{"compound": "Ba2CaCl6", "space_group": "P-62m", "method": "PBEsol", "hole effective mass (harmonic mean over directions) [m0]": 1.107, "Hill-averaged shear modulus G_H [GPa]": 18.25, "Young's modulus (Voigt–Reuss–Hill average) [GPa]": 47.82, "C11 [GPa]": 65.85, "C12 [GPa]": 34.97}
{"compound": "CaPtGe", "space_group": "Imm2", "method": "SevenNet-0 (machine-learned potential)", "Hill-averaged shear modulus G_H [GPa]": 23.74, "Young's modulus (Voigt–Reuss–Hill average) [GPa]": 64.48, "Poisson's ratio ν_H in the Hill approximation": 0.358, "longitudinal sound velocity v_l (polycrystalline) [km s⁻¹]": 3.591, "polycrystalline shear wave velocity [km s⁻¹]": 1.688, "elastic-constant Debye temperature T_D [K]": 206.8}
{"compound": "ordered Be2Zr0.5Ti0.5", "space_group": "Immm", "method": "PBEsol", "elastic-constant Debye temperature T_D [K]": 720.1}
{"compound": "Ca2 La4 Pd3 Pt3", "space_group": "I4/mmm", "method": "PBEsol", "density of states within about 0.4 eV of the Fermi energy [states/eV per atom]": 0.570}
{"compound": "Ag1 As1 Cl6 Cs1", "space_group": "C2", "system": "+1% uniaxial strain along [001]", "method": "PET-OMAD-S (machine-learned potential)", "average volume per atom [Å³/atom]": 32.6}
{"compound": "N2 Nb4 S1 Sn1", "space_group": "P-6m2", "method": "HSE06", "average volume per atom [Å³/atom]": 14.5}
{"compound": "Bi2 Hf1 O6 Pb1", "space_group": "R3", "method": "HSEsol", "average volume per atom [Å³/atom]": 15.3}
{"compound": "La2AlSi2", "space_group": "Immm", "method": "HSE06", "elastic-constant Debye temperature T_D [K]": 371.7}
{"compound": "B2 Nb4 Sb1 Sn1", "space_group": "P-6m2", "method": "SevenNet-l3i5 (machine-learned potential)", "Hill-averaged shear modulus G_H [GPa]": 43.60, "Young's modulus (Voigt–Reuss–Hill average) [GPa]": 118.9, "C11 [GPa]": 182.1, "C12 [GPa]": 97.99, "C13 [GPa]": 137.5, "C33 [GPa]": 240.4}
{"compound": "Al2 In1 P3", "space_group": "P6322", "method": "r2SCAN", "remark": "without LO-TO splitting", "highest Γ-point phonon frequency [1/cm]": 348}
{"compound": "fluorite-type purple plague", "method": "HSE06", "density of states within about 0.2 eV of the Fermi energy [states/eV per atom]": 0.267, "average Fermi velocity [10⁵ m/s]": 12.45}
{"compound": "B2 AuMg", "space_group": "Pm-3m", "system": "+1.5% biaxial strain in the (001) plane", "method": "WC", "minimum optical phonon frequency ω_min at the Γ point (imaginary modes negative) [1/cm]": 207.8}
{"compound": "Ag2 Cd1 I4", "space_group": "I-42m", "method": "PBEsol", "minimum optical phonon frequency ω_min at the Γ point (imaginary modes negative) [1/cm]": 31.85}
{"compound": "BaAl2O4 (barium aluminate)", "space_group": "Ama2", "method": "PBEsol", "remark": "without LO-TO splitting", "highest Γ-point phonon frequency [1/cm]": 920}
{"compound": "ordered Zr0.5Ti0.5N", "space_group": "P-3m1", "method": "r2SCAN", "phonon contribution to the basal-plane electrical resistivity at 300 K [μΩ·cm]": 41.37, "phonon-limited resistivity along the c axis at 300 K [μΩ·cm]": 12.46, "λ_e-ph": 0.483, "electron mean free path at 300 K [nm]": 6.099}
{"compound": "GdNi2B2C", "space_group": "I4/mmm", "method": "PBEsol", "average volume per atom [Å³/atom]": 10.7}